r2SCAN+rVV10 predicts that K(110) on TaN-ended TaN(11−21) (ε-TaN structure) has an interface separation energy of 0.87 J/m², a Wad (capped at 2γ_metal) of 0.26 J/m², an equilibrium wetting angle θeq of 0 deg and an interfacial distance of 2.36 angstrom.
r2SCAN+rVV10 gives Pm-3m SrTiO3(100) on C2/m As2Te3(100) a work of separation per unit area of 0.29 J/m², a d_min (film–substrate) of 2.91 angstrom and an interface dipole Δ of 0.47 eV.
r2SCAN+rVV10 gives CrN(100) deposited on KHoS₂(101̄4) a work of separation per unit area of 0.69 J/m², a d_min (film–substrate) of 2.54 angstrom and an interface dipole Δ of 0.57 eV.
r2SCAN+rVV10 gives a Zr(0001)/Ti-ended TiB₂(0001) (aluminium diboride structure) stack an interface separation energy of 4.23 J/m², a Wad (capped at 2γ_metal) of 3.90 J/m², an equilibrium wetting angle θeq of 0 deg and an interfacial distance of 2.60 angstrom.
r2SCAN+rVV10 predicts that I-42d AgGaSe2(103) on I-42d CuGaTe2(103) has a work of separation per unit interface area of 1.30 J/m², a closest approach of atoms across the junction of 2.43 angstrom and an interface dipole Δ of 0.65 eV.
r2SCAN+rVV10 predicts that ZnO(101̄0) deposited on Li₂CeN₂(0001) has a work of separation per unit area of 1.50 J/m², a d_min (film–substrate) of 1.82 angstrom and an interface dipole Δ of 2.63 eV.
r2SCAN+rVV10 predicts that an Au(001)/Ta₂B(101) (CuAl2 structure) stack has an interface separation energy of 3.73 J/m², a Wad (capped at 2γ_metal) of 2.79 J/m², an equilibrium wetting angle θeq of 0 deg and an interfacial distance of 1.82 angstrom.
r2SCAN+rVV10 predicts that Fd-3m ZnGa2O4(100) on Pm-3m KMnF3(100) has a work of separation per unit area of 1.35 J/m², a d_min (film–substrate) of 1.88 angstrom and an interface dipole Δ of 1.94 eV.
r2SCAN+rVV10 predicts that YRh₂(110) deposited on LaGaO₃(001) (remark: this method failed a lab check: work of separation) has a work of separation per unit area of 2.88 J/m².
r2SCAN+rVV10 gives Fm-3m Au(100) on R-3m Ti8C5(01-12) a work of separation per unit area of 2.74 J/m², a d_min (film–substrate) of 2.41 angstrom and a work function difference (Au minus Ti₈C₅) of 1.44 eV.
r2SCAN+rVV10 gives Fm-3m Pd(111) on P-6m2 WN(0001) a work of separation per unit area of 6.31 J/m², a d_min (film–substrate) of 2.67 angstrom and a work function difference (Pd minus WN) of -0.08 eV.
r2SCAN+rVV10 predicts that SrMg(110) deposited on MnTiO₃(101̄4) (remark: this method failed a lab check: work of separation) has a work of separation per unit area of 1.42 J/m².